compound  space group  case  functional  ionization energy [eV]
scandium selenide ScSe₂  C2/m  (001) face, terminated by Se over ScSe, from the bulk band edges  r2SCAN  5.13